Calculated properties

ScSn2 (I4_1/amd) by r2SCAN → nearest-neighbour spacing d(Sn–Sn) 2.95 Å, distance between the nearest scandium and tin atoms 3.04 Å
Ca5Pd2Ag (I4/mcm) by r2SCAN → nearest-neighbour spacing d(Pd–Pd) 2.80 Å, distance between the nearest calcium and palladium atoms 3.01 Å, distance between the nearest calcium and silver atoms 3.33 Å
ScVO2(SeO3)2 (P2_1/c) by r2SCAN → distance between the nearest vanadium and oxygen atoms 1.58 Å, distance between the nearest selenium and oxygen atoms 1.67 Å, distance between the nearest scandium and oxygen atoms 2.07 Å
TiTaWMo (F-43m) by r2SCAN → distance between the nearest tantalum and tungsten atoms 2.77 Å, distance between the nearest titanium and molybdenum atoms 2.77 Å, distance between the nearest titanium and tungsten atoms 2.77 Å